Ge2ZrSnO6 [R3m] / PBEsol / density: 5.363 g/cm³ / mean distance to the nearest neighbour: 2.001 Å / lattice constant a: 5.750 Å / lattice constant c: 14.64 Å / mean distance from the Ge site to its 3 nearest neighbours: 1.997 Å
rhombohedral Hf1 Li8 O6 [No. 148] / PBE / density: 4.065 g/cm³ / mean distance to the nearest neighbour: 1.942 Å / lattice constant a: 5.492 Å / lattice constant c: 15.48 Å / mean distance from the Hf site to its 6 nearest neighbours: 2.112 Å
Zn4SSe3 [P-6m2] / r2SCAN / density: 4.814 g/cm³ / mean distance to the nearest neighbour: 2.369 Å / lattice constant a: 4.076 Å / mean distance from the Zn site to its 5 nearest neighbours: 2.675 Å
tetragonal lead hafnium oxide [No. 99] / PBE / density: 9.807 g/cm³ / mean distance to the nearest neighbour: 2.161 Å / lattice constant a: 4.163 Å / lattice constant c: 4.238 Å / shortest distance from Pb to another atom: 2.593 Å
ReMo3S8 [P-6m2] / PBE+D3(BJ) / density: 5.899 g/cm³ / mean distance to the nearest neighbour: 2.399 Å / lattice constant a: 3.146 Å / lattice constant c: 23.99 Å / mean distance from the Re site to its 6 nearest neighbours: 2.395 Å
rhombohedral Cd1 Hg6 Se3 Te4 [No. 160] / r2SCAN / density: 7.429 g/cm³ / mean distance to the nearest neighbour: 2.756 Å / lattice constant a: 4.537 Å / lattice constant c: 77.63 Å / mean distance from the Hg site to its 4 nearest neighbours: 2.772 Å
monoclinic Re1 S2 Te2 W1 [No. 6] / PBE+D3(BJ) / density: 8.756 g/cm³ / mean distance to the nearest neighbour: 2.496 Å / lattice constant a: 6.039 Å / lattice constant b: 3.266 Å / lattice constant c: 13.26 Å / β of the conventional cell: 91.60 °
monoclinic ordered Ga<sub>0.5</sub>Al<sub>0.5</sub>P [No. 6], Pm ordering, 56% unlike pairs / PBEsol / density: 3.246 g/cm³ / mean distance to the nearest neighbour: 2.360 Å / lattice constant a: 6.677 Å / lattice constant b: 3.860 Å / lattice constant c: 9.445 Å / β of the conventional cell: 90.05 °